With r²SCAN with half a core hole, we obtain for an O atom (neighbours Ga at 1.81 Å (which has 4 O), Ga at 1.89 Å (4 O), In at 2.15 Å (6 O)) in melt-quenched amorphous InGaZnO4 (quench rate 3 K/ps) (defect-free, quenched sample 5, 1 eV broadening, energy scale calibrated to ZnO's measured peak) (remark: such values missed their lab check; a learned potential made the glass) an E_onset (O K-edge, σ = 0.25 Mb) of 532.64 eV, an intensity-weighted mean energy of the O K-edge absorption (528–548 eV) of 539.03 eV, an oxygen K-edge absorption peak energy (1st of 3 peaks) of 534.7 eV, an O K-edge absorption peak energy (2nd of 3 peaks) of 537.0 eV and an E_peak (O K-edge absorption, peak 3 of 3) of 540.9 eV.
Calculations on an O atom (neighbours Zn at 1.98 Å (which has 4 O), In at 2.16 Å (6 O), In at 2.19 Å (6 O), In at 2.30 Å (6 O)) in amorphous In-Zn oxide (In:Zn = 2:1) (defect-free, quenched sample 6, 1 eV broadening, energy scale calibrated to ZnO's measured peak) with r²SCAN with a full core hole (remark: such values missed their lab check; a learned potential made the glass) yield an E_onset (O K-edge, σ = 0.25 Mb) of 531.72 eV, an intensity-weighted mean energy of the O K-edge absorption (528–548 eV) of 538.20 eV, an oxygen K-edge absorption peak energy (1st of 4 peaks) of 533.6 eV, an O K-edge absorption peak energy (2nd of 4 peaks) of 536.9 eV, an E_peak (O K-edge absorption, peak 3 of 4) of 539.5 eV and an E_peak (O K-edge XAS, peak 4 of 4) of 545.2 eV.
Calculations on an O atom (neighbours Zn at 2.05 Å (which has 4 O), In at 2.15 Å (5 O), In at 2.16 Å (6 O), In at 2.41 Å (6 O); 2.56 Å from the defect) at an O vacancy (charge +2; the missing O was bonded to 3 In and 2 Zn; nearest metals In at 2.3 Å, Zn at 2.5 Å, In at 2.5 Å, Zn at 2.5 Å and In at 2.6 Å) in a-In–Ga–Zn–O with cation ratio In:Ga:Zn = 4:1:1 (1 eV broadening, energy scale calibrated to ZnO's measured peak) with LAK with a full core hole on r²SCAN geometries (remark: such values missed their lab check; a learned potential made the glass; includes a lasting rearrangement of the glass) yield an E_onset (O K-edge, σ = 0.25 Mb) of 531.48 eV, an intensity-weighted mean energy of the O K-edge absorption (528–548 eV) of 537.84 eV, an oxygen K-edge absorption peak energy (1st of 2 peaks) of 534.3 eV and an O K-edge absorption peak energy (2nd of 2 peaks) of 538.2 eV.